At the PBEsol+DMFT level, A15 Mo3Ge shows a largest lasting moment of a d shell in the paramagnet of 0.073 μB, a largest instantaneous moment of a d shell of 1.748 μB and a mass enhancement of the quasiparticles of 1.100.
According to PBEsol+DMFT, TiSi2C3 in P63mc (+1% uniaxial strain along [0001]) has a largest lasting moment of a d shell in the paramagnet of 0.000 μB and a largest instantaneous moment of a d shell of 1.463 μB.